[r2SCAN molecular dynamics] amorphous HfO2 with 6.7 OH per nm², then modified (added HCl: 0.8 per nm²), recoil ejection of HfCl from the surface, outward-normal kick to HfCl (6× Hf-O surface bonds, Hf at −3.26 Å relative to the highest atom), 1.19 nm² cell area, 0 K, one trajectory, 20.41 eV recoil, fragment comprising the kicked atoms and ligands that remained bound to them, less any that dissociated (remark: may be off, as the trajectory didn't conserve energy well; a learned potential made the glass): total on-site magnetic moment of the departing fragment's atoms at 328.33 fs = 0.00 μB